Crystal; System; Theory; Si-Br distance (bond to the leaving group) [Å]; Magnitude of the imaginary frequency [cm-1]
second transition state in the aqueous cleavage of the Si-Br bond of Si(SiH3)3-Br (a cluster model of silicon after a halogen's etch) by water (helped by F⁻); "3 further explicit waters, etchant at 1 mol/L, associative path; at this point: Si-Br breaks and 2 H transfers"; B3LYP-D4/C-PCM; 3.007; 399
second transition state in the aqueous cleavage of the Si-Br bond of SiH(SiH3)2-Br (a cluster model of silicon after a halogen's etch) by water (helped by HF); "3 further explicit waters, etchant at 1 mol/L, associative path; at this point: Si-Br breaks and 2 H transfers"; B3LYP-D4/C-PCM; 2.990; 404